First-principles data

[transition-state theory on HSE06-D3(BJ)//r2SCAN+rVV10] amorphous SiO2 with 4.1 OH per nm², reaction O-H* + HfCp2Me2 → O-Hf(C5H5)2Me* + CH4 (HfCp2Me2 = bis(cyclopentadienyl)dimethylhafnium) at a full inhibitor layer of trimethoxy(propyl)silane (bound by Si(nPr)(OMe)3 + H* → SiC5H13O2* + CH4O; 2.8 per nm²), 1.45 nm² cell, gas at 10 Pa (remark: not checked against measurements; from a constrained structure, not a true saddle; one patch of a glass that a learned potential made; the slab has a lower form; with estimated vibrations): log10 of the rate constant of the reaction from the adsorbed state in s⁻¹ (250 °C) = -35.2